[rev-vdW-DF2] a bilayer of MoSSe (Se-Mo-S from the bottom) on WSe2 midway between AbA BcB and AbA CaC stacking, sites lettered from the bottom, anions in capitals, strained to a common lattice (remark: not checked against measurements; sensitive to the choice of valence shells): energy relative to AbA BcB stacking = 16.03 meV per unit cell, interlayer spacing between the facing atomic planes = 3.312 Å
[transition-state theory on r2SCAN+rVV10] amorphous Si4O5N2, reaction Si-O + NH3 → Si-NH2 + H-O of one molecule with one Si-O bond, at one 1.61 Å bond picked as typical, with the attacked Si bonded to 3 O and 1 N, and the leaving O to 2 Si at an angle of 149° to the bond (remark: not checked against measurements; a learned potential made the glass; may be several orders of magnitude too high; no tunnelling or back reaction): log10 of the rate constant in s⁻¹ (once the molecule is beside the bond, 25 °C) = -27.2, log10 of the rate per bond in s⁻¹ (in equilibrium with the gas at 1 bar, 25 °C) = -41.2
[ωB97X-D3(BJ)] gaseous Al(tBu)Cl2⁻, doublet, anion of: (tert-butyl)dichloroaluminium: Al-C distance (center to ligand) = 2.016 Å, Al-Cl distance (center to ligand) = 2.216 Å, C-Al-Cl angle = 107 degrees, Cl-Al-Cl angle = 107 degrees
[r2SCAN+rVV10] wurtzite GaN with B on 8.33% of the cation sites, (0001) film at -1% biaxial strain, one quasi-random Ga44B4N48 cell: density = 6.170 g/cm³, effective polar phonon frequency (perpendicular to c) = 586 cm-1, effective polar phonon frequency (along c) = 545 cm-1